Calculated properties

With TM, we obtain for NbMoN in #157 a formation energy per atom of -0.68 eV atom⁻¹.
With PBEsol, we obtain for Cd2Zn5Se7 in #160 a hole effective mass m_h* harmonically averaged over directions of 0.279 m_e, a shear modulus (VRH average) of 23.13 GPa, an E_Hill of 61.47 GPa, an elastic constant C11 of 90.43 GPa and an elastic constant C12 of 45.43 GPa.
With TASK, we obtain for Ti3Pt3Ge2C in #119 a calculated minimum vertical band gap of 0.930 eV.
Calculations on Sc2PdPtZn in #8 with r2SCAN yield an average volume per atom of 18.0 Å^3/atom.
With PET-OMat-S+D3(BJ) (machine-learned potential), we obtain for CdO in #160 a lowest optical-branch frequency at the BZ center (negative for an imaginary mode) of 48.37 cm-1.
Calculations on BaSrCa2Cu in P4/mmm with rMS-RPBEl yield a formation energy per atom of 0.02 eV atom⁻¹.
With r2SCAN, we obtain for HfNb3S6 in #148 an electron effective mass m* of 0.52 m_e.
With PBEsol, we obtain for K4H2ClBr in #10 (biaxially strained by +1.5% in the (001) plane) a lowest optical-branch frequency at the BZ center (negative for an imaginary mode) of 53.16 cm-1.
With AM05, we obtain for Ba3La in #225 a bulk modulus K of 12 GPa.
Calculations on Mg2AgGaSe4 in #121 (under +3.38% shear between [100] and [001]) with PBEsol yield a calculated minimum vertical band gap of 1.275 eV.
With HSE06, we obtain for CsCo2P2 in I4/mmm (-1.6% uniaxial strain along [001]) a density of electronic states g(E) within roughly 0.2 eV on either side of the Fermi level of 0.192 states/eV per atom, an energy relative to the unstrained structure of 1.273 meV/atom and a uniaxial stress (+ tensile, − compressive) of -1.338 GPa.
With BEEF-vdW, we obtain for Cl in #14 (at 4.5 GPa) a lowest optical-branch frequency at the BZ center (negative for an imaginary mode) of 91.53 cm-1.
With PBEsol, we obtain for MgHgSn2As3P in P1 (+0.75% biaxial strain in the (001) plane) an average volume per atom of 27.2 Å^3/atom.
With PET-OMAD-S (machine-learned potential), we obtain for NaBaHgSb in #216 a shear modulus (VRH average) of 11.49 GPa, an E_Hill of 30.31 GPa, an elastic constant C11 of 48.69 GPa, an elastic constant C12 of 17.54 GPa, an elastic constant C44 of 9.36 GPa and a Hill-averaged Poisson ratio of 0.319.
Calculations on PtCu3 in I4/mmm with PET-OMAD-S (machine-learned potential) yield a bulk modulus K of 192 GPa.
Calculations on Si3Ge2Sn in #119 with GFN1-xTB (tight binding) yield an elastic constant C44 of 37.52 GPa, a Hill-averaged Poisson ratio of 0.311, a hardness (Vickers, empirical estimate) of 5.058 GPa, a speed of sound (longitudinal, polycrystalline) of 5.526 km/s, a S-wave velocity of the polycrystalline material of 2.892 km/s and a Θ_D (elastic) of 333.6 K.